Calculated properties

Ba incorporated on the In sublattice (BaIn) in ZnInGaO4 (R3m, no. 160) (modeled as ordered, 1 x 10^20 defects per cm^3 of charge -1, ignoring phonon scattering by free carriers, mean over all directions) was studied in HSE06 (partly with r²SCAN force constants) + T-matrix and Boltzmann transport (remark: the same calculation in r2SCAN missed its lab check on dopants that give free carriers; the defect's scattering is probably a little low; the real, disordered material conducts heat much less well), where its lattice thermal conductivity at 200 K equals 31.7 W/(m K), its lattice thermal conductivity at 400 K equals 14.5 W/(m K) and its lattice thermal conductivity at 600 K equals 9.41 W/(m K).